First-principles data

Crystal, Space group, Case, Method, Remark, Result
Zn₃Cu₂Y, P6/mmm, -, BLYP, -, volume 16.3 Å³/atom
Sc₃As₂, R3̄m, -, PET-OMat-S (machine-learned potential), without LO-TO splitting, top optical phonon 253 cm-1
PtS₂Cl₆, P1̄, at 4 GPa, r2SCAN+D3(BJ), -, lowest optical phonon at the zone centre (negative if imaginary) 74.09 cm⁻¹
HfPbSe₃, P1̄, -, r2SCAN50, -, calculated band gap 3.11 eV
Cd4SO3, P-43m, -, DFT-r2SCAN, -, volume 18.4 Å³/atom
PtTi₆As₂, P6̄2m, -, DFT-HSE06, -, calculated band gap 0.00 eV
Zn₂TiSi, P4/mmm, -, PET-OMat-S (machine-learned potential), -, elastic constant C44 73.05 GPa; Poisson's ratio (Hill average) 0.254; longitudinal speed of sound in a polycrystal 5.822 km/s; transverse speed of sound in a polycrystal 3.344 km/s; elastic Debye temperature 454.6 K
AuRb₅I₄, I4/mmm, "+1.5% biaxial strain in the (001) plane, other dimensions held", DFT-HSE06, -, calculated band gap 3.53 eV
CaLaRhNi, Amm2, -, MACE-MPA-0 (machine-learned potential), -, lowest optical phonon at the zone centre (negative if imaginary) 59.31 cm⁻¹
InRu₃Ta₂, P4/mmm, -, PET-MAD-S 1.6 (machine-learned potential), -, bulk modulus 172 GPa
In₄NAs₃, R3m, -1.6% biaxial strain in the (0001) plane, DFT-r2SCAN, -, lattice constant a 4.062 Å; lattice constant c 41.16 Å; density 5.912 g/cm³; mean distance to the nearest neighbour 2.447 Å; shortest distance from As to its first shell of neighbours 2.565 Å; longest distance from As to its first shell of neighbours 2.643 Å
AlInMg₃S₆, R3m, -, rVV10, -, bulk modulus 57 GPa